crystal; space group; system; method; remark; result
isolated Ta atom on substrate-free 1H-MoSe2 single layer with a through-thickness Se divacancy, one Se atom missing from each face at the same lateral site; -; -; r2SCAN+rVV10; this method missed its lab check; "adsorption energy at the most stable site, relative to the isolated atom (positive = bound) 6.61 eV; ΔETS for atom permeation, referenced to the gas-phase atom -4.62 eV; ΔE at the most stable site vs. bulk Ta 1.70 eV; energy change on moving one Ta atom from the bulk to the transition state for crossing the sheet 3.69 eV; energy at the most stable site relative to an adatom on the pristine sheet -4.09 eV; energy relative to an adatom on the pristine sheet at the transition state for passing through -2.11 eV"
interstitial O in amorphous Ga-Zn oxide (Ga:Zn = 2:1); -; at a site where it rests at charge 0 as a peroxide ion, with O bonded to Ga at 1.85 Å, Ga at 1.97 Å, and O bonded to Zn at 2.03 Å, Ga at 2.13 Å; HSE; "a learned potential made the glass; not checked against measurements, and a related check on crystals missed; the RPA puts such levels lower in energy; one site in one model"; E_CBM - E(0/-2) 1.47 eV
tetragonal (P42/nmc) ZrO2 doped with 6.25 at.% Ce (cation basis); -; epitaxially strained to the (111) plane of the polar phase at +3% biaxial strain, in its own lowest-energy orientation, single Zr30Ce2O64 SQS; LDA; "not checked against measurements; the tetragonal cell is distorted, and is tetragonal only on average"; mean high-frequency relative permittivity 5.65
slab model of the antipolar orthorhombic Pbca HfO2 (201) surface (free-standing, 5 cation layers); -; pristine surface, indexed using lattice parameters 10.0, 5.2 and 5.0 Å; r2SCAN+rVV10; not checked against measurements; energy of the parent bulk crystal relative to the bulk monoclinic (P21/c) phase 24.0 meV per cation
amorphous InGaZnO4; -; "O atom (bonded to 2 In and 1 Zn; to 2 In and 2 Zn without the defect; 3.44 Å from the defect) at interstitial H (charge -1; as H on metal; nearest metals Ga at 1.6 Å, Zn at 1.8 Å, Zn at 2.9 Å, Zn at 3.2 Å and Zn at 3.3 Å)"; LAK on r2SCAN geometries; "such values missed their lab check; a learned potential made the glass; the structure isn't a minimum in HSE06; usually not the lowest form at this charge"; C_Q(¹⁷O) 2.91 MHz
beta-Ga2O3; C2/m, no. 12; mercury replacing gallium, Ga site type: 6 × O at mean 2.00 Å, spin polarization 1 μB at q = 0 and 0 μB at q = -1; HISS; "the host also self-traps holes; such values missed their lab check"; emission FWHM at 0 K for hole capture in charge state -1 0.46 eV
extra H atom at an interstitial site near the amorphous HfO2/amorphous InGa3Zn2O8 interface; -; site in a-InGa3Zn2O8 at 0.9 Å from interface no. 1, coordinated by 1 O in the +1 state and by 1 O in the -1 state; TASK; "one site in one model; one charge is only metastable; the glass itself may hold the carrier; includes a wider rearrangement of the stack; the H stays a proton, with its electrons on the stack's own atoms; the same calculation in HSE06 missed its lab check"; Et − Ev (+1/-1), a-InGa3Zn2O8 3.22 eV
excess Na atom in non-crystalline Zn2SiO4; -; q = +1, EF = Eg/2 above the VBM, average of the lowest-energy sites of all cells; DD-PBE0 on r2SCAN geometries; "not checked against measurements; a learned potential made the glass; the glass settled further in some cells"; E_sol (ref. free Na atom) -4.24 eV
As substituting for Si at the coincidence interface of Si-terminated CoSi2(111) with Ta-terminated WC-type TaN(0001); -; one solute atom per 0.86 nm², matched at 7:12 surface cells, rotated by 10.9°, TaN strained by -2.2% and -2.2%; RPBE; "not checked against measurements; an idealized interface, with no sites tried inside the TaN"; minimum segregation energy over all sites, relative to a substitutional site in bulk CoSi2 (negative if bound) -0.38 eV
clean TiN(100) surface; -; "reaction [C5H7O2]* + MoCl5 → Cl* + [C5H7O2]MoCl4* at a full inhibitor layer of acetylacetone (enol) (bound by Hacac → C5H7O2* + ½ H2; 3.4 per nm²), 1.78 nm² supercell"; r2SCAN+rVV10; "not checked against measurements; from a constrained structure, not a true saddle"; saddle-point energy relative to the isolated reactants -0.19 eV
the gas-phase oxidative addition Rh(MeCp) + H2O → RhH(MeCp)(OH); -; -; ωB97X-D3(BJ); -; "activation entropy at 298 K and 1 bar relative to the separated reactants on the singlet surface -156.5 J/(mol K); ZPVE term in the enthalpy barrier for the singlet channel with respect to infinitely separated reactants -2.5 kJ/mol"
isolated neutral Cr–Fe atom pair; -; lowest state found, E(AB) − E(A) − E(B); scalar-relativistic PBE0; not checked against measurements; "potential energy of interaction with the atoms 1.1 Å apart 29.75 eV; potential energy of interaction with the atoms 1.2 Å apart 16.09 eV; potential energy of interaction with the atoms 1.3 Å apart 8.719 eV; potential energy of interaction with the atoms 1.4 Å apart 5.027 eV; potential energy of interaction with the atoms 1.5 Å apart 3.349 eV; potential energy of interaction with the atoms 1.6 Å apart 2.602 eV"
gaseous SnH(OMe)2; -; name: hydridodimethoxotin; ωB97X-D3(BJ); -; ZPE 2.434 eV
clean (110) surface of tungsten; -; "reaction [C3H7O]* + Mo(CO)6 → [C3H7O]Mo(CO)5* + CO at a full inhibitor layer of isopropanol (bound by iPrOH → C3H7O* + ½ H2; 4.0 per nm²), 1.48 nm² supercell"; r2SCAN+rVV10; "not checked against measurements; from a constrained structure, not a true saddle; the top may be a constrained point on the way into the layer"; saddle-point energy relative to the isolated reactants 1.13 eV
cyclo[C(C)CCHCHCH](ads) → CCHCHCHCC(ads) on Ir(111); -; -; RPBE//rev-vdW-DF2; -; forward barrier Ea,fwd, referenced to the adsorbed reactant 0.80 eV
Nb2N; P-31m; interstitial Mo; optB86b-vdW on r2SCAN geometries; "not checked against measurements; a lower, disordered structure isn't counted"; E_sol(Mo) vs. bulk Mo 6.52 eV
PtAl; P213; free-standing 2.19 nm thick (100) film, 18 atomic layers, both faces Al/Pt-terminated and cut 0.92 Å above the next Al/Pt layer, 300 K, current along the less conductive in-plane <100> axis; r²SCAN; not checked against measurements; "width-normalised ballistic conductance for a chemical potential shift of -0.2 eV 7.24 G₀/nm; width-normalised ballistic conductance for a chemical potential shift of -0.1 eV 6.04 G₀/nm; width-normalised ballistic conductance for a chemical potential shift of +0.1 eV 5.33 G₀/nm; width-normalised ballistic conductance for a chemical potential shift of +0.2 eV 6.23 G₀/nm"
the gas-phase dissociative ionization e⁻ + NbO(NH2)2 → Nb(NH2)2⁺ + O + 2 e⁻; -; -; ωB97M-V//ωB97X-D3(BJ); not checked against measurements; thermochemical threshold at 0 K 14.06 eV
silicon ingress at the Al/Sc-terminated (111) face of Al3Sc; -; 1.1 Si atoms per nm², from the lowest-energy adsorption site to the lowest-energy subsurface site at depth ≤ 2.15 Å; rev-vdW-DF2 + harmonic transition-state theory; "not checked against measurements; the saddle leads to a state with a displaced host atom"; "decadic logarithm of the 200 °C rate coefficient in s⁻¹ 2.7; decadic logarithm of the 300 °C rate coefficient in s⁻¹ 4.5; decadic logarithm of the 400 °C rate coefficient in s⁻¹ 5.7"
TiN(001)/a-Al2O3/TiN(001) stack with 5.2 extra O atoms per nm²; -; "O atom (bonded to 2 Al at 1.83 to 1.91 Å and 1 Y at 2.26 Å; bonded to the added Y; 4.2 Å into the amorphous Al2O3 from the electrode's outer plane) at Y on Al's site (3.6 Å into the amorphous Al2O3 from the electrode's outer plane) in a stack"; LAK ΔSCF on r2SCAN geometries; "atoms' shifts narrowly missed their lab check; one small model of the interface; the stack has a lower, rebuilt form; includes a wider rearrangement of the stack; atoms move off their sites; the shift's zero is unsure by a few tenths of an eV"; ΔBE(O 1s) vs. the defect-free a-Al2O3 average at 3–5.5 Å from the metal -0.83 eV
C2H2 adsorbed on Si-terminated hexagonal MoSi2(10-11); -; -; RPBE//rev-vdW-DF2; the same calculation in rev-vdW-DF2 missed its lab check; "E_ads (negative if bound) -2.07 eV; formation energy relative to CH4(g) and H2(g) 2.47 eV"
Nb/N co-substituted polar orthorhombic HfO2, Nb at 6.25% of the cation sublattice and N at 3.12% of the anion sublattice; -; σ = 0, single SQS configuration, Hf30Nb2O62N2; GGA-PBEsol; not checked against measurements; "Hill bulk modulus, BH 218 GPa; Hill shear modulus, GH 112 GPa"
Y-substituted wurtzite Al0.67Sc0.33N (16.7% cation-site substitution); -; (0001) film, biaxial strain ε = +1%, one quasi-random cation arrangement in an Al24Sc16Y8N48 cell; r²SCAN; not checked against measurements; open-circuit longitudinal sound velocity along the c axis 7.72 km/s
a Si dangling bond (backed by three O) near the interface of SiO2 on the polar faces of 4H-SiC; -; 4.6 Å into the amorphous SiO2 from interface 1, the Si face, (0001), of 4H-SiC against SiO2, total charge 0, reaction: Si• + HF → Si-F + H; RPBE; "one path at one site in one model; the released atom ends up bonded, not free; an end point may not be fully relaxed; more than one step, with one saddle converged; the reactants have a lower arrangement; not checked against measurements"; forward energy barrier 0.85 eV